Computed values

HSE06 ΔSCF on r²SCAN+rVV10 geometries gives a Si atom (in C3H9Si; bonded to 3 C, and to O of the surface) of the adsorbed product of the step O-H* + SiMe3(NMe2) → O-SiMe3* + HNMe2 on hydroxylated wurtzite ZnO(10-10) with 3.0 terminal OH, 3.0 bridging OH and 3.0 H2O per nm² (coverage 0.75 per nm²) (remark: not checked against measurements; the product may have lower forms) a core-level Si 2p3/2 binding-energy shift (relative to Si bonded to N and 3 C in gaseous SiMe3(NMe2)) of -0.76 eV.
r²SCAN ΔSCF on r²SCAN+rVV10 geometries gives a Si atom (in C3H10NSi; bonded to N and 3 C) of reacted SiMe3(NHSiMe3) (split into C3H10NSi (on Hf) and C3H9Si (on O)) on pristine monoclinic HfO2(001) (coverage 0.95 per nm²) (remark: not checked against measurements; the surface is metastable, as it has a lower form; other products may be lower) a core-level Si 2p3/2 binding-energy shift (relative to Si bonded to N and 3 C in gaseous SiMe3(NHSiMe3)) of -0.17 eV, an initial-state part of the Si 2p3/2 shift (relative to Si bonded to N and 3 C in gaseous SiMe3(NHSiMe3)) of 0.91 eV and a final-state (screening) part of the Si 2p3/2 shift (relative to Si bonded to N and 3 C in gaseous SiMe3(NHSiMe3)) of -1.08 eV.